DFT results

a-In–Ga–Zn–O with cation ratio In:Ga:Zn = 3:1:1, O atom (neighbours Ga at 2.08 Å (which has 4 O), In at 2.09 Å (5 O), In at 2.19 Å (6 O), In at 2.31 Å (6 O); 2.68 Å from the defect) at an O vacancy holding one H (charge +1; as H on metal; the missing O was bonded to 2 In and 1 Ga; nearest metals Ga at 1.8 Å, In at 2.1 Å, In at 2.6 Å, In at 3.2 Å and In at 3.7 Å)
functional: HSE06 ΔSCF on r2SCAN geometries
remark: not checked against measurements; a learned potential made the glass; without the cell's charged background, about 0.2 eV higher per unit of positive charge
O 1s binding energy relative to the average for oxygen in the defect-free film: 0.25 eV

a-In–Ga–Zn–O with cation ratio In:Ga:Zn = 2:3:1, O atom (of a hydroxyl; neighbours Zn at 2.08 Å (which has 5 O), In at 2.23 Å (6 O), In at 2.28 Å (7 O); H at 0.973 Å; 0.97 Å from the defect) at interstitial H (charge +1; as a hydroxyl; nearest metals Zn at 2.5 Å, In at 2.7 Å, Zn at 2.7 Å, In at 2.8 Å and Ga at 3.1 Å)
functional: HSE06 ΔSCF on r2SCAN geometries
remark: a learned potential made the glass; includes a lasting rearrangement of the glass; without the cell's charged background, about 0.2 eV higher per unit of positive charge
O 1s binding energy relative to the average for oxygen in the defect-free film: 1.00 eV

amorphous indium zinc oxide with an atomic In:Zn ratio of 2:1, O atom (neighbours Zn at 1.83 Å (which has 3 O), Zn at 1.97 Å (5 O), In at 2.04 Å (4 O); 2.59 Å from the defect) at an O vacancy (charge +2; the missing O was bonded to 1 In and 3 Zn; nearest metals Zn at 1.9 Å, Zn at 2.3 Å, Zn at 2.4 Å, In at 2.5 Å and In at 3.3 Å)
functional: r2SCAN ΔSCF
remark: not checked against measurements; a learned potential made the glass; without the cell's charged background, about 0.2 eV higher per unit of positive charge
O 1s binding energy relative to the average for oxygen in the defect-free film: 0.16 eV

m-phase HfO2(001) on an amorphous SiO2 layer, O atom (bonded to 4 Hf at 2.11 to 2.19 Å; 3.1 Å from the defect's centre; 2.7 Å into the monoclinic HfO2 from the interface) at an O vacancy (charge -2; 3.5 Å into the monoclinic HfO2 from the interface) in a stack
functional: r2SCAN ΔSCF on HSE06 geometries
remark: atoms' shifts narrowly missed their lab check; one small model of the interface
O 1s BE shift vs. the same atom without the defect: -0.65 eV

a-In–Ga–Zn–O with cation ratio In:Ga:Zn = 5:1:3, O atom (neighbours Ga at 1.81 Å (which has 3 O), Zn at 1.97 Å (4 O), In at 2.09 Å (6 O); 1.98 Å from the defect) at an O vacancy holding one H (charge -1; as H on metal; the missing O was bonded to 1 In, 1 Ga and 1 Zn; nearest metals Zn at 1.5 Å, In at 2.1 Å, Ga at 2.5 Å, Zn at 3.3 Å and Zn at 3.4 Å)
functional: HSE06 ΔSCF on r2SCAN geometries
remark: not checked against measurements; a learned potential made the glass; it may ionize in a larger cell; metals trap two of the electrons, and in HSE06 such forms are almost never as stable as charge +1; without the cell's charged background, about 0.2 eV higher per unit of positive charge
O 1s binding energy relative to the average for oxygen in the defect-free film: -0.98 eV

amorphous InGaZnO4 with 6.9 OH groups/nm², O atom (in C6H14O2Ti; bonded to C and Ti; one of 2 alike) of the adsorbed product of the step O-H* + O-Ti(OiPr)3* → (O)2Ti(OiPr)2* + iPrOH (earlier: Ti(OiPr)4 binds at O-H and loses OiPr as iPrOH), adsorbed at an areal density of 0.86/nm²
functional: PBEsol ΔSCF on r2SCAN+rVV10 geometries
remark: not checked against measurements; one small patch, and a learned potential made the glass; the surface is metastable, as it has a lower form; the product may have lower forms
O 1s core-level shift (CLS) vs. O bonded to C and Ti in gas-phase Ti(OiPr)4: -0.59 eV

amorphous SiO2 with 4.1 Si-CH3 groups/nm², O atom (bonded to C and Hf; one of 4 alike) of intact adsorbed Hf(OEt)4, adsorbed at an areal density of 0.34/nm²
functional: PBEsol ΔSCF on r2SCAN+rVV10 geometries
remark: not checked against measurements; one small patch, and a learned potential made the glass
core-level O 1s binding-energy shift (relative to O bonded to C and Hf in gaseous Hf(OEt)4, a mean over 4 such atoms): -0.91 eV

hydroxylated rutile SnO2(110), with 4.7 terminal OH and 4.7 bridging OH per nm², O atom (in CH3O3S; bonded to S, and to Sn of the surface) of the adsorbed product of the step OH* + MeSO3H → O3SMe* + H2O, coverage 0.78 per nm²
functional: HSE06 ΔSCF on r2SCAN+rVV10 geometries
remark: not checked against measurements; the product may have lower forms
O 1s XPS chemical shift from O bound to S in gas-phase methanesulfonic acid (MSA): -1.06 eV